Computed values

We ran HSE06 ΔSCF on r²SCAN+rVV10 geometries on a surface Si atom (bonded to 4 O; 0.6 Å below the surface's top heavy atom; one of 14 alike) of bare α-quartz SiO2(0001), closed by siloxane bridges (remark: its lab check passed, but had no case like this) and found that its vacuum-referenced Si 2p3/2 core-level binding energy calibrated against one experimental peak is 108.94 eV and its Si 2p3/2 relative binding energy (substrate line set to zero) is -0.09 eV.
When a surface Si atom (bonded to H and 2 Si, and to C of the adsorbate; 0.1 Å above the adsorbate-free surface's top heavy atom) beside reacted EtCOOH (inserted into a surface Si-Si bond) on Si(100)-(2×1), with one H on each dimer atom (coverage 0.85 per nm²) is calculated with HSE06 ΔSCF on r²SCAN+rVV10 geometries (remark: other products may be lower), the binding energy Eb of the silicon 2p3/2 level with respect to the vacuum level of the surface without adsorbates (calibrated to one measured line) is 104.35 eV and the Si 2p3/2 relative binding energy (substrate line set to zero) is 0.44 eV.